First-principles data

AuSb2Xe2F12 in P-1 was studied in r2SCAN+rVV10, where its net magnetization equals 0.00 μ_B/atom.
rhombohedral Pb3PoS2 in R-3m was studied in r2SCAN+rVV10, where its net magnetization equals 0.00 μ_B/atom.
Within DFT (r2SCAN), rhombohedral GaInMn6Zr2Hf2 in R-3m (remark: the magnetic order is undecided) is found to have a net magnetization of 0.00 μ_B/atom.
Within DFT (r2SCAN), orthorhombic Al2GaBN4 in Pmn21 is found to have a net magnetization of 0.00 μ_B/atom.
tetragonal MgRb2Br4 in I4/mmm was studied in r2SCAN+rVV10, where its net magnetization equals 0.00 μ_B/atom.
Within r2SCAN+rVV10, orthorhombic HgAuSrNaAs2 in Pmma is found to have a net magnetization of 0.00 μ_B/atom.
Within r2SCAN+U+rVV10, tetragonal SnMn2SiO6 in I-42d is found to have a net magnetization of 0.00 μ_B/atom.
Y2CrO6 in C2/c was studied in DFT (r2SCAN), where its net magnetization equals 0.00 μ_B/atom.
Within DFT (r2SCAN), tetragonal Fe2CdTe4 in I-42m is found to have a net magnetization of 0.00 μ_B/atom.
Experiment gives FeNdSi (P4/nmm) a saturation moment per atom of 0.467 μB (PbFCl type). tetragonal FeNdSi in P4/nmm was studied in DFT (r2SCAN) (remark: 4f moments left out), where its net magnetization equals 0.00 μ_B/atom.
La2Yb2Te5 in Cmcm was studied in r2SCAN+rVV10, where its net magnetization equals 0.00 μ_B/atom.
Within DFT (r2SCAN), tetragonal MnMg2H7 in P42nm is found to have a net magnetization of 0.00 μ_B/atom.
orthorhombic WTaO4 in Pmn21 was studied in r2SCAN+U, where its net magnetization equals 0.09 μ_B/atom.
Within r2SCAN+U, Ni3NbO6 in P2/c (remark: the magnetic order is undecided) is found to have a net magnetization of 0.10 μ_B/atom.
trigonal Na7K2Sb3 in P-3m1 was studied in HSEsol, where its net magnetization equals 0.00 μ_B/atom.
Nb3VSe8 in R3m was studied in r2SCAN+rVV10 (remark: the magnetic order is undecided), where its net magnetization equals 0.32 μ_B/atom.
Within DFT (r2SCAN), orthorhombic Pd6Ni2Te in Immm is found to have a net magnetization of 0.28 μ_B/atom.
YMo2Mn in P-1 was studied in DFT (r2SCAN) (remark: the magnetic order is undecided), where its net magnetization equals 0.10 μ_B/atom.
Within r2SCAN+rVV10, orthorhombic GaAg3I4 in Pmna is found to have a net magnetization of 0.00 μ_B/atom.
orthorhombic Be3Th5Si3 in Amm2 was studied in DFT (r2SCAN), where its net magnetization equals 0.00 μ_B/atom.
Within DFT (r2SCAN), monoclinic Cu2Eu3Se4 in C2/m (remark: the magnetic order is undecided) is found to have a net magnetization of 2.33 μ_B/atom.
monoclinic CrMnBaO6 in Pc was studied in r2SCAN+U, where its net magnetization equals 0.00 μ_B/atom.
Within DFT (r2SCAN), monoclinic WCuO3 in P2/c is found to have a net magnetization of 0.00 μ_B/atom.
orthorhombic RhZn2BiO5 in Pmmm was studied in r2SCAN+rVV10, where its net magnetization equals 0.00 μ_B/atom.
cubic Al3Co8Fe4P in Pm-3m was studied in DFT (r2SCAN), where its net magnetization equals 1.38 μ_B/atom.
Na4CaCd3Zr2O10 in P1 was studied in hybrid DFT (HSE06), where its net magnetization equals 0.00 μ_B/atom.
BiTi2O6 in C2/c was studied in r2SCAN+rVV10, where its net magnetization equals 0.00 μ_B/atom.
Within DFT (r2SCAN), orthorhombic Ir2BaO5 in Cmcm is found to have a net magnetization of 0.00 μ_B/atom.
Within DFT (r2SCAN), BeB2C2 in Pnnm is found to have a net magnetization of 0.00 μ_B/atom.
Within r2SCAN+U+rVV10, monoclinic SnCoO4 in P21/c is found to have a net magnetization of 0.00 μ_B/atom.
monoclinic PdRh2Si3 in P21/c was studied in DFT (r2SCAN), where its net magnetization equals 0.00 μ_B/atom.
orthorhombic CuPtHf in Pnma was studied in DFT (r2SCAN), where its net magnetization equals 0.00 μ_B/atom.